Simulation summary

Nb at the (10-13)[1-210] symmetric tilt grain boundary of hcp Ru (Γ = 1/0.67 atoms/nm²) was studied in r²SCAN (remark: this method missed its lab check), where its segregation energy from a substitutional site in bulk Ru (negative if bound) (most stable site) equals -0.59 eV.